Computed values

Calculations on the reaction SiCl4 → SiCl3* + Cl* (opening one of the surface's Si-Si bonds) on Si(100)-(2×1):H with one H per dimer atom (simulation cell cross-section 1.18 nm²) with ωB97M-V//r2SCAN+rVV10 (remark: r2SCAN+rVV10 missed its lab check on barriers; other bonds change too) yield an energy barrier with respect to the adsorbed state of 2.35 eV and a transition-state energy relative to the separated reactants of 1.95 eV. With DFT (r2SCAN), we obtain for an O atom (bonded to 1 In and 2 Zn; 3.29 Å from the defect) at an O vacancy holding two H (charge 0; as two H on metals; the missing O was bonded to 2 In and 1 Ga; nearest metals Ga at 1.9 Å, In at 2.3 Å, In at 2.3 Å, In at 3.5 Å and Zn at 4.0 Å) in amorphous InGaZnO4 of low density (4.75 g/cm³) (remark: such values missed their lab check; a learned potential made the glass) a ¹⁷O C_Q of 2.93 MHz and an asymmetry parameter η of the electric field gradient tensor of 0.41. With dielectric-dependent range-separated hybrid r2SCAN, we obtain for the W adatom on the S side of free-standing monolayer Janus 2H-WSSe (remark: the same atoms are lower as another defect; such values missed their lab check) an acceptor ionization energy (0/-1) of 2.12 eV, a charge-state transition level (0/-1) under the CBM of 0.65 eV, a vacuum-referenced (0/-1) charge transition level of -4.00 eV, a charge-state transition level (-1/-2) referenced to the VBM of 2.84 eV, a charge-state transition level (-1/-2) under the CBM of -0.07 eV and a vacuum-referenced (-1/-2) charge transition level of -3.28 eV. With PBEsol + Landauer transport, we obtain for the bcc W(110)/Ta-terminated NaCl-type TaN(111) (7 atomic layers)/bcc W(110) stack (stack listed bottom to top, 6:5:6 surface unit cells, maximum strain 1.3%, twist between close-packed rows of successive crystals 19° then 19°) (remark: the same calculation in r2SCAN missed its lab check on sharp joins of pure metals; an idealized interface) an AR of 2.70 fΩ m², an average reflection probability R of 71.0 % and a specific Landauer conductance (per unit area) of 0.2631 ×10¹⁵ S/m². Calculations on an Au dopant on a Ga site (Au_{Ga}) in α-Ga2O3 (space group R-3c) (using elemental reference phases for the atomic chemical potentials) with hybrid DFT (HSE06) (remark: not checked against measurements) yield a formation energy E_f of the defect with charge -2 for a Fermi level at the top of the valence band of 13.98 eV. Calculations on CH3C(C)C(CH)(CH3)O adsorbed on Ru(0001) with optB88-vdW//rev-vdW-DF2 (remark: the same calculation in rev-vdW-DF2 missed its lab check) yield an E_f [CH4(g)/H2O(g)/H2(g) reference] of 4.97 eV. With transition-state theory on rev-vdW-DF2//r2SCAN+rVV10, we obtain for the reaction [C6H4N3]* + Ru(EtCp)2 → EtCp* + [C6H4N3]Ru(EtCp) (Ru(EtCp)2 = bis(ethylcyclopentadienyl)ruthenium) at a full inhibitor layer of benzotriazole (bound by benzotriazole + NH2* → C6H4N3* + NH3; 3.4 per nm²) on a-Si3N4 surface bearing 4.3 NH2 groups and 4.3 NH groups per nm² (1.16 nm² slab cell, gas phase at 10 Pa) (remark: not checked against measurements; from a constrained structure, not a true saddle; its edge-sharing tetrahedra may be unusually reactive; one patch of a glass that a learned potential made; the final products' energy is unknown; the slab has a lower form; with estimated vibrations) a log₁₀ of the net reaction rate per surface site (s⁻¹) at 150 °C, side reactions ignored of -95.7, a log₁₀ of the net reaction rate per surface site (s⁻¹) at 250 °C, side reactions ignored of -77.7 and a log₁₀ of the net reaction rate per surface site (s⁻¹) at 350 °C, side reactions ignored of -65.4. With hybrid DFT (HSE06), we obtain for a Si dopant on a Hf site paired with a vacant Hf site (Si_{Hf}–Va_{Hf}) in monoclinic HfO2 (space group P21/c) (lowest-energy configuration for each charge state) (remark: the supercell may bias an open shell's anisotropy; not checked against measurements) a minimum eigenvalue of the elastic dipole tensor P(q = -3), electron chemical potential at the VBM (positive for a defect that expands the host) of 3.2 eV, a middle principal elastic dipole moment at charge -3, Fermi level at VBM (sign convention: positive expands the crystal) of 3.8 eV and a most positive principal value of the elastic dipole tensor for charge state -3, Fermi level pinned at the VBM (positive for an expansive defect) of 17.1 eV. With transition-state theory on r2SCAN+rVV10, we obtain for RuO4 adsorbed on a full inhibitor layer of benzotriazole (bound by benzotriazole → C6H4N3* + ½ H2; 5.0 per nm²), less one molecule per cell, on clean TiN(100) (simulation cell cross-section 1.78 nm²) (remark: not checked against measurements; it binds more strongly between the inhibitors; the adsorbed precursor is ionized, so this holds only at about one per cell; with estimated vibrations) an Arrhenius desorption activation energy of the intact molecule at 250 °C of 0.58 eV, a log10 of the attempt frequency for molecular desorption in s⁻¹ at 250 °C of 15.4, a log10 k_des (k_des in s⁻¹) for desorption of the intact molecule at 150 °C of 8.4, a log10 k_des (k_des in s⁻¹) for desorption of the intact molecule at 250 °C of 9.8 and a log10 k_des (k_des in s⁻¹) for desorption of the intact molecule at 350 °C of 10.7. With PBEsol on r2SCAN geometries, we obtain for the recoil ejection of W from the surface of clean (100) surface of tungsten (kick along the outward normal to the W atom, which has 9 W-W bonds to the surface and is outermost, 0.80 nm² cell at 0 K) (remark: the same calculation in r2SCAN missed its lab check on differences between elements' cohesive energies; the free atom's calculated spin isn't the real one's) a ΔE for removal of neutral W to infinity (all atoms frozen) of 9.19 eV. Calculations on a C atom (bonded to 3 H and Si; one of 3 alike) of intact adsorbed SiMe3F on clean NiAl(110) (θ = 1.08 nm⁻²) with r2SCAN ΔSCF on r2SCAN+rVV10 geometries (remark: not checked against measurements) yield an initial-state part of the C 1s shift (relative to C bonded to 3 H and Si in gaseous SiMe3F, after adding the adsorbate-free surface's work function) of 1.13 eV. Calculations on an O atom (bonded to 3 In; 2.72 Å from the defect) at an O vacancy holding two H (charge +2; as one H on metal and a hydroxyl; the missing O was bonded to 4 In; nearest metals In at 2.1 Å, In at 2.2 Å, In at 2.7 Å, In at 3.1 Å and In at 3.5 Å) in a-In-Zn-O (cation ratio In:Zn = 2:1) with LAK on r2SCAN geometries (remark: such values missed their lab check; a learned potential made the glass) yield a ¹⁷O C_Q of 4.39 MHz. Calculations on MoF5* → MoF4* + F* on Mo(110) already carrying 23.2 × 10¹⁴ B adatoms/cm² (cell cross-section 1.12 nm^2) with optB88-vdW//rev-vdW-DF2 (remark: this method puts whole depositions too far uphill; a ligand has nearly left the adsorbed molecule; an adsorbed state may be short-lived) yield a ΔE_rxn (species adsorbed separately) of -1.25 eV. Calculations on the band of the scissor of NH2 bonded to Hf (one mode per cell) at the reacting site after the step O-HfCl3* + NH3 → O-HfCl2(NH2)* + HCl (earlier: HfCl4 binds at O-H and loses Cl as HCl) on α-cristobalite SiO2(101) with 4.9 single silanols per nm² (1.6 nm² cell) with r2SCAN+rVV10 (remark: not checked against measurements; the product may have lower forms) yield an absolute IR intensity A per cell (E-field perpendicular to the surface) of 7.3 km/mol. With B3LYP-D4/C-PCM with no outer waters, we obtain for In(NH3)2(H2O)4³⁺ (aq) (geometry: octahedral, multiplicity: 1) an O-H bond distance (most positive H) of 0.973 angstrom, a zero point energy E_ZP of 460.8 kJ mol⁻¹ and a ligancy of In of 6. Calculations on the reaction NO* → N* + O* on N-terminated ε-TaN(10-11) with optB88-vdW//rev-vdW-DF2 (remark: not checked against measurements) yield a ΔE_rxn (species adsorbed separately) of -2.90 eV. Calculations on F on O's site in amorphous In-Ga-Zn oxide (In:Ga:Zn = 4:2:3) with hybrid DFT (HSE06) (remark: a learned potential made the glass; not checked against measurements; the sites that gave a value needn't be typical) yield an O vacancy filling energy standard deviation across sites (½F2 as the source, initial charge +2, final charge +1, Fermi energy at the CBM) of 0.33 eV. Calculations on the reaction CoCl2(g) + CH3OH(g) → Co(s) + HCHO(g) + 2 HCl(g) with ωB97M(2) with measured sublimation enthalpies (remark: the same calculation in ωB97M-V missed its lab check) yield a 298 K reaction enthalpy of 0.13 eV. With RPBE ΔSCF on r2SCAN+rVV10 geometries, we obtain for a surface Ru atom (bonded to 6 Al and 4 Ru, and to Cl of the adsorbate; level with the adsorbate-free surface's top heavy atom; one of 2 alike) beside reacted SOCl2 (split into OS (on Al and Ru) and 2 × Cl (on Al and Ru)) on clean RuAl(110) (θ = 1.00 nm⁻²) (remark: its lab check passed, but had no case like this; its calibration, in a metal, may not carry over; other products may be lower) a binding energy of the Ru 3d5/2 photoemission line (zero at the Fermi level, calibrated using one measured line) of 278.68 eV. With hybrid DFT (HSE06), we obtain for Ga-doped puckered SnS monolayer, Ga on the Sn sublattice, free-standing (remark: such values missed their lab check) a charge-state transition level (+1/-1) referenced to the VBM of 1.30 eV, a charge-state transition level (+1/-1) under the CBM of 0.93 eV and a vacuum-referenced (+1/-1) charge transition level of -3.91 eV. With PBE0-D3(BJ)//ωB97X-D3(BJ), we obtain for the gas-phase dissociative ionization e⁻ + ZrF4(OH2) → ZrF3(OH2)⁺ + F + 2 e⁻ (remark: not checked against measurements) a thermodynamic threshold energy at 0 K of 12.83 eV. With rev-vdW-DF2, we obtain for the reaction AlI2* → AlI* + I* on Cu(111) (remark: the saddle has no imaginary mode on a rigid slab) a transition-state Al–I bond length for the bond being broken of 3.19 angstrom, a net QTAIM charge on the adsorbate in the transition state of 0.49 e and a ΔE_ZPE‡ for the forward reaction of -0.01 eV. With ωB97M(2)//PBE0-D3(BJ), we obtain for gaseous [W(OMe)5]2 (remark: a ground state's spin is unsure) an E_S − E_T of -50.6 kJ mol⁻¹. Calculations on As in an interstitial position (As_{i}) in B-Ta2O5 (using elemental reference phases for the atomic chemical potentials) with r2SCAN with HSE06 band edges (remark: a lower state may be missing; an unsure finite-size correction; not checked against measurements) yield a midgap formation energy of 0.64 eV and a q minimizing the formation energy E_f(q) at E_F = E_g/2 above the VBM of 5 e. Calculations on cyclo[CCCCHCHCH] adsorbed on WSi2(112), tetragonal polymorph, Si-terminated with r2SCAN+rVV10//rev-vdW-DF2 (remark: the same calculation in rev-vdW-DF2 missed its lab check) yield a formation energy with CH4(g) and H2(g) as reference states of 7.55 eV. With r2SCAN on r2SCAN+rVV10 geometries, we obtain for an O atom (in C3H5O2; bonded to C; accepting 2 H bonds from O) of reacted EtCOOH (split into C3H5O2 (on Zr) and H (on O)) on monoclinic ZrO2(-111) hydroxylated to 4.5 bridged OH groups/nm² (θ = 0.75 nm⁻²) (remark: other products may be lower) an initial-state Bader charge of O (no core hole) of -1.25 e, a QTAIM charge of O in the presence of the core hole, including the hole's charge of -0.72 e and a change in adsorbate Bader electron population from the ground state to the core-hole state (overestimates electron transfer) of 0.20. With r2SCAN on r2SCAN+rVV10 geometries, we obtain for a surface Rh atom (bonded to H and 9 Rh; level with the adsorbate-free surface's top heavy atom; one of 2 alike) beside reacted B2H6 (split into B2H5 (on Rh) and H (on Rh)) on bare Rh(111) (coverage 1.01 per nm²) (remark: other products may be lower) an initial-state Bader charge of Rh (no core hole) of 0.00 e and a QTAIM charge of Rh in the presence of the core hole, including the hole's charge of -0.12 e. Calculations on electron-attachment-induced OH loss from gas-phase SiO(OH)2 giving SiO(OH)⁻ with PBE0-D3(BJ)//ωB97X-D3(BJ) (remark: not checked against measurements) yield a thermodynamic threshold energy at 0 K of 2.78 eV. With PBE0-D3(BJ), we obtain for the gas-phase reaction NiCl2(CO) → NiCl2 + CO (remark: a ground state's spin is unsure) a d_reactant(Ni-C), leaving ligand of 1.959 angstrom, a total Mayer-Wiberg bond order to the leaving ligand of 0.42, a relaxed bond stiffness (inverse compliance) of the bond being cleaved of 98 N/m, a net Bader charge on the leaving group in the reactant of 0.07 e and a bond snapping energy (electronic, unrelaxed fragments) of 75 kJ mol⁻¹. Calculations on the gas-phase reaction Ta(SiH3)F4 → TaF4 + SiH3 with a collision-limit estimate on CCSD(T)//PBE0-D3(BJ) (remark: not checked against measurements) yield an upper bound on log10(k∞/s⁻¹) at 200 °C of -6.5, an upper bound on log10(k∞/s⁻¹) at 300 °C of -2.2 and an upper bound on log10(k∞/s⁻¹) at 400 °C of 0.9. With r2SCAN-D4//PBE0-D3(BJ), we obtain for the gas-phase reaction Al(C2H5)2(CH3O) → Al(C2H5)2 + CH3O (remark: not checked against measurements) a reaction enthalpy at 298 K of 454.7 kJ mol⁻¹. With PBE0-D3(BJ)//ωB97X-D3(BJ), we obtain for gaseous GaH2(NHMe) (name: dihydrido(methylamido)gallium) an IE_v of 8.78 eV.